DFT results

At the PBEsol level, a (010) slab of AlAs4Ga4P in Cm (7.9 Å film) shows an ionisation energy of 5.1 eV.
According to HSE06, a (10-10) slab of wurtzite mercury(II) sulfide in P63mc (14.7 Å film) has an ionisation energy of 6.1 eV. As measured, HgS (phase not stated) has an ionisation energy of 5.9 eV (photoelectric threshold).
At the r²SCAN level, a (11-20) slab of GeSeSn2Te2 in P3m1 (8.7 Å film) shows an ionisation energy of 4.9 eV.
At the r2SCANh level, a (010) slab of HfSiO4 (hafnium(IV) silicate) in Cmmm (6.5 Å film) shows an ionisation energy of 8.3 eV.
According to MS2, a (0001) slab of 4H-germanium in P63/mmc (6.7 Å film, hydrogen-capped) has an ionisation energy of 4.9 eV.
According to HSEsol, the (11-20) surface of GaAlAsSb in P3m1 (8.4 Å film) has an ionisation energy of 5.4 eV.
According to HSE06@PBE, a (110) slab of Li4NH (lithium nitride hydride) in I41/a (5.1 Å film) has an ionisation energy of 4.1 eV.
According to vdW-DF-C09, a (100) slab of LaCuOSe (lanthanum copper oxyselenide) in P4/nmm (8.0 Å film) has an ionisation energy of 3.8 eV.
According to PBE, neutral antisite W on the S sublattice (W_S) in a sheet of SSeW (36-atom cell) (remark: doubtful) has an ionisation energy of 4.1 eV.
According to PBEsol+D3(BJ), a (11-20) slab of Cd3SSeTe in P3m1 (4.4 Å film) has an ionisation energy of 5.8 eV.
At the HSE06 level, a (110) slab of rock salt lead monotelluride (9.2 Å film) shows an ionisation energy of 5.0 eV. In the lab, PbTe (Fm-3m) shows an ionisation energy of 4.9 eV (photoemission threshold).
At the HSE06@PBE level, a (001)-oriented film of MgO (magnesium monoxide) (about 8 Å thick) shows an ionisation energy of 6.5 eV.